Computed values

According to r²SCAN, cerium chromium boride (CeCrB₄) (Pbam, #55) has a net spin moment of 0.00 μB per atom.

According to r²SCAN, the Fe-Co compound FeCo₄ (I4/m, #87) has a first-step sulfur uptake by weight of starting material of 29.3 %.

At the r2SCAN with the coupling to phonons level, Ti₄SiC₂ (Cmcm, #63) shows a Sommerfeld constant γ from r2SCAN of 9.47 mJ/(mol K²).

At the r²SCAN level, Nd₂C₃N₆ (R-3c, #167) shows a density of 3.37 g cm⁻³ and an energy relative to competing phases of 45 meV per atom.